First-principles data

Crystal & System & Theory & Remark & min. d(Ge–Ti), adsorbate Ge to surface Ti [Å] \\
\hline
GeH4 adsorbed on bare TiN(111), ending in Ti & coverage 1.08 per nm², reacted: split into GeH (on Ti) and 3 × H (on Ti), 3 Ge-H bonds opened & RPBE & may include a change of the slab's magnetic state; the slab's magnetism is unchecked & 2.61 \\